Computed values

## the 180° domain wall on (110) in polar orthorhombic (Pca21) ZrO2, with the tetragonal pattern reversed and the polar layers shifted by half a cell
r²SCAN+rVV10 results
average length of the bonds formed by Zr within a ferroelectric domain: 2.160 Å
⟨d(Zr)⟩ at the DW: 2.186 Å
average bond distance around Zr in the transition state of domain-wall migration: 2.206 Å